With GGA-PBEsol, we obtain for Ag₂Al₃ (P3̄m1) a volume of 17.5 Å³ per atom. With DFT-LDA, we obtain for a C49 TiSi₂(001) slab (Cmcm) (8.8 Å slab) a mean distance to the nearest neighbour of 2.444 Å, a distance between the film's outermost nuclei of 7.278 Å and a shortest distance between two atoms of 2.345 Å. With GGA-PBE, we obtain for a neutral Sn vacancy (site 1 of 2) in Ni3AgCu2Sn2 (Cmmm) (32-atom cell, from the pure elements) a formation energy of 1.79 eV. Calculations on a HfSnO₄(001) slab (P2/c) (7.9 Å slab) with HSE06@PBE yield a computed band gap of 3.83 eV. Calculations on a 211 MAX phase V₂AlC(112̄0) slab (5.8 Å slab) with GGA-PBEsol yield a mean distance to the nearest neighbour of 2.116 Å, a distance between the film's outermost nuclei of 4.436 Å and a shortest distance between two atoms of 1.920 Å. With r²SCAN, we obtain for the V(W)⁰ defect in ordered W₀.₅Mo₀.₅Si₂ (Cmme) (cell size N_atoms = 36) a density of states within about 0.4 eV of the Fermi level of 0.103 states/eV per atom. Calculations on B2O3 (R-3c) with r²SCAN+rVV10 yield a formation energy of -2.56 eV per atom. In the lab, B2O3 (hexagonal, P3121) shows a formation enthalpy of -1273.5 kJ/mol (298 K). Calculations on an ordered GeS₀.₅Te₀.₅(010) slab (Cm) (4.0 Å slab) with HSE06@PBE yield a computed smallest direct gap of 1.588 eV. With r²SCAN, we obtain for the V(Hf)⁰ defect in Hf₂Ta₃C₅ (C2/m) (cell size N_atoms = 30) a mean outward shift of the defect site's first shell of neighbours of 0.101 Å and a largest shift of a host atom of 0.107 Å. With r²SCAN, we obtain for Si₅C (P3m1) a density of states within about 0.2 eV of the Fermi level of 0.062 states/eV per atom. With HSE, we obtain for a Si-III(110) slab (9.3 Å thick hydrogen-passivated film) an ionization potential of 4.90 eV. Calculations on the Al(Ge) defect (site 1 of 2) in CuGaGe₂O₆ (R3) (1-in-8 replacement) with GGA-PBE yield a density of states within about 0.4 eV of the Fermi level of 0.187 states/eV per atom. With GGA-PBEsol, we obtain for a TaNiSi₂(100) slab (Pmn2₁) (4.1 Å slab) a density of states within about 0.2 eV of the Fermi level of 0.562 states/eV per atom. Calculations on an ordered In₀.₅Ga₀.₂₅Al₀.₂₅N(112̄0) slab (P3m1) (5.1 Å slab) with PET-OMat-S (machine-learned potential) yield a surface energy of 1.39 J/m². With GGA-PBEsol, we obtain for a neutral Na interstitial in NaYS2 (R-3m) (28-atom cell, from the pure elements) a formation energy of 1.37 eV. With GGA-PBEsol, we obtain for Ga3As2N (I-4m2) a volume of 18.3 Å³ per atom. With GGA-PBEsol, we obtain for PdCoO₂ delafossite a volume of 10.1 Å³ per atom. Calculations on ZrGeSi₄N₈ (Pm) with GGA-PBE yield a hole mass (harmonic mean over directions) of 1.321 m_e. With DFT-LDA, we obtain for a thin (001)-oriented layer of GdSb (~9 Å thick, outermost Gd replaced by Y) (remark: doubtful) a density of states within about 0.2 eV of the Fermi level of 0.202 states/eV per atom and a spin polarisation near the Fermi level of -22.44 %. Calculations on a WCr₂P₃(112̄0) slab (P6̄m2) (9.3 Å slab) with GGA-PBEsol (remark: doubtful) yield a mean distance to the nearest neighbour of 2.294 Å, a distance between the film's outermost nuclei of 8.187 Å and a shortest distance between two atoms of 2.216 Å. Calculations on a thin (112̄0)-oriented layer of GaSb (thickness: approx. 8 Å) with DFT-LDA yield a lattice constant a of 7.022 Å, a lattice constant b of 7.382 Å, a mean distance to the nearest neighbour of 2.596 Å and a height between the outermost atoms of 6.869 Å. With HSEsol, we obtain for a chalcopyrite CuTlSe₂(110) slab (8.3 Å slab) a computed smallest direct gap of 0.737 eV. Calculations on the (10-10) surface of wurtzite AlN (P63mc) (8.1 Å film) with PET-OMAD-S (machine-learned potential) yield a surface energy of 2.23 J/m². With DFT-LDA, we obtain for the Ge(Si)⁰ defect in ordered Si₀.₅Ge₀.₅ (Iba2) (32-atom simulation cell, Si-rich chemical potentials) (remark: doubtful: it includes the strain energy of another functional's geometry) a formation energy of -0.32 eV. Calculations on a PdNiSi₂(010) slab (Pmc2₁) (5.9 Å slab) with r²SCAN yield a density of states within about 0.2 eV of the Fermi level of 0.550 states/eV per atom. Calculations on Co substituting for Rh (next to 6 Al and 3 Th) in ThRhAl (P31m) (1 in 9) with r²SCAN yield a density of states within about 0.4 eV of the Fermi level of 0.613 states/eV per atom. Calculations on an ordered Sc₀.₇₅Al₀.₂₅N(112̄0) slab (R3̄m) (6.3 Å slab) with SCAN yield an electron affinity of 2.35 eV. With GGA-PBE, we obtain for CuInPI (I2₁2₁2₁) a lattice constant a of 5.873 Å, a lattice constant b of 6.116 Å and a lattice constant c of 12.52 Å. Calculations on ordered Zr₀.₅Ti₀.₅AlSb (F222) with SevenNet-l3i5 (machine-learned potential) yield a formation energy of -0.42 eV per atom. Calculations on Co5NiP3 (Amm2) with LAK yield a net magnetic moment of 0.44 μB per atom. Calculations on CaCN2 (C2/m) with GGA-PBEsol yield a lattice constant a of 6.343 Å, a lattice constant b of 3.662 Å, a lattice constant c of 5.363 Å, a density of 2.325 g/cm³, a mean distance to the nearest neighbour of 1.537 Å and a mean distance from Ca to its 6 nearest neighbours of 2.445 Å. In the lab, CaCN2 (hexagonal, R-3m) shows a density of 2.29 g/cm³ (298 K). With GGA-PBEsol, we obtain for the S(W)⁰ defect in NbWS₂Se₂ (P3m1) (24-atom supercell, referenced to the pure elements) (remark: doubtful: it includes the strain energy of another functional's geometry) a formation energy of 5.32 eV.